Crystal	System	Theory	Remark	Defect-induced initial-state Zr 3d CLS of a single atom at 2.0 Å from the centre of the defect [eV]	Initial-state O 1s core-level shift (CLS) in binding energy due to the defect for a single atom at 2.1 Å from its centre (lower in value of 2 inequivalent sites there) [eV]	Defect-induced ΔEB(O 1s) (initial state, one atom 2.1 Å from the defect center, higher of 2 distinct values there) [eV]	Defect-induced initial-state Zr 3d CLS of a single atom at 2.2 Å from the centre of the defect [eV]	Defect-induced initial-state O 1s CLS of a single atom at 2.5 Å from the centre of the defect [eV]	Defect-induced initial-state O 1s CLS of a single atom at 2.6 Å from the centre of the defect [eV]
amorphous Hf0.5Zr0.5O2 on amorphous SiO2	O vacancy (charge +2; 5.6 Å into the amorphous Hf0.5Zr0.5O2 from the interface; nearest its centre are Zr at 2.0 Å, O at 2.1 Å and O at 2.1 Å) in a stack	PBEsol on HSE06 geometries	atoms' shifts narrowly missed their lab check; one small model of the interface; includes a wider rearrangement of the stack	0.43	0.37	0.43	0.47	0.31	0.24